DFT results

ωB97M-V/SMD//B3LYP-D4 run on TS-2 of aqueous OH⁻ attack, with N(CH3)4⁺, cleaving the Si–O bond in Si(OSiH3)(OH)F-OSiH3, a SiO2 cluster model, 3 further explicit waters, etchant at 1 mol/L, its parts already together, associative path; at this point: Si-O breaks finished: Wiberg bond index (WBI) for the Si-O bond to the departing group = 0.20, IAO net charge q(Si) of the central atom = 1.94 e, IAO-derived partial atomic charge on the O being displaced = -1.03 e
r2SCAN ΔSCF run on monoclinic ZrO2 (space group P21/c), Li on Zr's site, charge -1, atom: O with 1 O at 1.49 Å, 1 Li at 2.08 Å and 1 Zr at 2.17 Å, 2.1 Å from the defect (remark: such values missed their lab check) finished: O 1s core-level shift relative to the same site in the perfect crystal = 1.68 eV, O 1s core-level binding energy shift relative to the average over O sites in the perfect crystal = 1.45 eV, initial-state O 1s binding-energy shift with respect to the corresponding site in the pristine crystal = 1.44 eV, final-state relaxation contribution to the O 1s BE shift from the perfect-lattice value at the same site = 0.24 eV